With DFT-HSE06, we obtain for interstitial H in the near-interface region of a pseudomorphic Al₀.₂₅Ga₀.₇₅N/GaN(0001) heterostructure (5.0 Å into the Al0.25Ga0.75N from interface 1, the Ga face, (0001), of GaN against Al0.25Ga0.75N, bonded to 1 Ga + 1 N at charge +1, bonded to 1 Al + 2 Ga at charge -1) (remark: one site in one model; a metastable level; this method missed its lab check) a vertical level above valence band of GaN (charge 0 to -1) of 3.12 eV, a relaxation energy after the vertical transition (charge 0 to -1) of 1.15 eV, a vertical level above valence band of GaN (charge -1 to 0) of 1.01 eV, a relaxation energy after the vertical transition (charge -1 to 0) of 0.96 eV and a mass-weighted displacement ΔQ between the charge states (0/-1) of 2.0 amu^½ Å.
With DFT-HSE06, we obtain for V_N defect in the interface region of Al₂O₃ on GaN(0001) (4.1 Å deep in GaN from interface 1, the Ga-polar (0001) face of GaN in contact with Al₂O₃, 4-fold Ga coordinated) (remark: one site in one model; a metastable level; this method missed its lab check) a vertical level above valence band of GaN (charge +3 to +2) of 1.49 eV, a relaxation energy after the vertical transition (charge +3 to +2) of 0.97 eV, a vertical level above valence band of GaN (charge +2 to +3) of -0.39 eV, a relaxation energy after the vertical transition (charge +2 to +3) of 0.92 eV and a mass-weighted displacement ΔQ between the charge states (+3/+2) of 4.0 amu^½ Å.
With DFT-HSE06, we obtain for V_O defect in the interface region of SiO₂ on GaN(11̄00) (distance to interface 2 = 0.7 Å, in a-SiO₂, nearest neighbors 1 × Ga, 1 × Si) (remark: one site in one model; a metastable level; not converged with the cell's size; this method missed its lab check; includes rebonding) a vertical level above valence band of GaN (charge +1 to 0) of 3.48 eV, a relaxation energy after the vertical transition (charge +1 to 0) of 2.42 eV, a vertical level above valence band of GaN (charge 0 to +1) of 0.03 eV, a relaxation energy after the vertical transition (charge 0 to +1) of 1.03 eV and a mass-weighted displacement ΔQ between the charge states (+1/0) of 11.9 amu^½ Å.
Calculations on interstitial H near the interface of Si₃N₄ on the polar faces of GaN (1.8 Å deep in a-Si₃N₄ from interface 2 with the (0001̄) N face of GaN, coordination 1 N (q = +1), 1 Si (q = -1)) with DFT-HSE06 (remark: one site in one model; one charge is only metastable; the H stays a proton, with its electrons on the stack's own atoms; this method missed its lab check; includes rebonding) yield a vertical level above valence band of GaN (charge 0 to +1) of 1.50 eV, a relaxation energy after the vertical transition (charge 0 to +1) of 2.36 eV and a mass-weighted displacement ΔQ between the charge states (+1/0) of 4.4 amu^½ Å.